DFT results

Zr2Co2Si in C2/c; r2SCAN; imaginary part of the interband dielectric function at 0.5 eV: 78; imaginary part of the interband dielectric function at 0.75 eV: 55; imaginary part of the interband dielectric function at 1 eV: 41; imaginary part of the interband dielectric function at 1.25 eV: 34; imaginary part of the interband dielectric function at 1.5 eV: 30; imaginary part of the interband dielectric function at 2 eV: 24
C3Ca4S in P1; r2SCAN; imaginary part of the interband dielectric function at 0.5 eV: 11; imaginary part of the interband dielectric function at 0.75 eV: 7.3; imaginary part of the interband dielectric function at 1 eV: 4.9; imaginary part of the interband dielectric function at 1.25 eV: 3.6; imaginary part of the interband dielectric function at 1.5 eV: 4.0; imaginary part of the interband dielectric function at 2 eV: 3.5
Co4Fe3Ge in P4/mmm; r2SCAN; imaginary part of the interband dielectric function at 3 eV: 18; imaginary part of the interband dielectric function at 5 eV: 6.0
Ca2AuZn4Ga3 in P-4m2; r2SCAN; imaginary part of the interband dielectric function at 3 eV: 11; imaginary part of the interband dielectric function at 5 eV: 5.8
Ga4Ir2MgRu in R-3m; r2SCAN; imaginary part of the interband dielectric function at 0.5 eV: 12; imaginary part of the interband dielectric function at 0.75 eV: 17; imaginary part of the interband dielectric function at 1 eV: 24; imaginary part of the interband dielectric function at 1.25 eV: 30; imaginary part of the interband dielectric function at 1.5 eV: 24; imaginary part of the interband dielectric function at 2 eV: 22
FeGaRhRu in F-43m; r2SCAN; imaginary part of the interband dielectric function at 3 eV: 19; imaginary part of the interband dielectric function at 5 eV: 7.4
Li13Sn5 in P-3m1; r2SCAN; imaginary part of the interband dielectric function at 3 eV: 16; imaginary part of the interband dielectric function at 5 eV: 5.1
ScTaAl in P4/nmm; r2SCAN; imaginary part of the interband dielectric function at 3 eV: 12; imaginary part of the interband dielectric function at 5 eV: 7.0
Co3Ga2V2 in R-3m; r2SCAN; imaginary part of the interband dielectric function at 3 eV: 28; imaginary part of the interband dielectric function at 5 eV: 11
CuMnSe2 in P-4m2; r2SCAN; imaginary part of the interband dielectric function at 0.5 eV: 12; imaginary part of the interband dielectric function at 0.75 eV: 11; imaginary part of the interband dielectric function at 1 eV: 3.5; imaginary part of the interband dielectric function at 1.25 eV: 1.8; imaginary part of the interband dielectric function at 1.5 eV: 0.85; imaginary part of the interband dielectric function at 2 eV: 0.59
AgBPt3 in R-3m; r2SCAN; imaginary part of the interband dielectric function at 0.5 eV: 46; imaginary part of the interband dielectric function at 0.75 eV: 44; imaginary part of the interband dielectric function at 1 eV: 44; imaginary part of the interband dielectric function at 1.25 eV: 36; imaginary part of the interband dielectric function at 1.5 eV: 26; imaginary part of the interband dielectric function at 2 eV: 14
InRu4Zr5 in P4/mmm; r2SCAN; imaginary part of the interband dielectric function at 3 eV: 21; imaginary part of the interband dielectric function at 5 eV: 14